DFT results

AlGaP2 in Pmn2_1
functional: GGA-PBE
cell volume per atom: 21 Å³/atom

BiSb3Te6, nanosheet
functional: GGA-PBE
electron affinity: 4.4 eV

CoRh in P-3m1
functional: PET-OMat-S (machine-learned potential)
lowest q = 0 optical phonon frequency ν_opt (minus sign if imaginary): 74.80 cm^-1

CoMoNbRu in Pmmm
functional: MACE-MPA-0 (machine-learned potential)
K0: 225 GPa